First-principles data

Compound  Space group  Method  Remark  ΔH_f [eV per atom]
AgRhS2  R-3m  r²SCAN-L  -  -0.46
InAlS3  Cc  r²SCAN  -  -1.01
Ta3Mo2  R-3m  RPA@r²SCAN  -  -0.16
KCdSbBr5Cl  P1  r²SCAN  -  -1.25
CrTaF6  Fm-3m  mBEEF  doubtful: it includes the strain energy of another functional's geometry  -2.90
Ag3AuTe2  R32  r²SCAN  -  -0.05
CuGaSn  P4/nmm  r²SCAN  -  0.03
Ti3VC2N2  P4mm  SCAN  -  -1.40
Pt3TeS3Se2  P3m1  optB88-vdW  -  -0.42
BaYSe2F  P4/mmm  PET-MAD-S 1.6+D3(BJ) (machine-learned potential)  -  -2.92
Sc4SnN2S  P-6m2  vdW-DF2  -  -1.60
Cd3Sc3Sb3SeS2  Cm  GGA-PBEsol  -  -0.55
AsSbSeTe2  C2/m  r²SCAN+D3(BJ)  -  -0.11
Ni2AuAl  P4/mmm  r²SCAN  -  -0.36
Fr2NbOF5  I4mm  r²SCAN+rVV10  -  -3.26
HfNbN2  Pmm2  PET-MAD-S 1.6 (machine-learned potential)  -  -1.52
MgZrIrGa  F-43m  SG4  -  -0.59
Ba2Au3  R-3m  BEEF-vdW  -  -0.80
CaTiPt2Sn  I-4m2  optB86b-vdW  -  -0.80
TiMnRhGe  F-43m  LAK  -  -0.41
AgHfPO5  C2/c  TM  -  -2.39
Ag2CdSnSeSTe2  Cm  r²SCAN  -  -0.33
MgSc2HfO6  R-3  optB86b-vdW  doubtful: it includes the strain energy of another functional's geometry  -3.53
CdHg2Be2Te5  R3m  r²SCAN+SOC  doubtful: it includes the strain energy of another functional's geometry  -0.29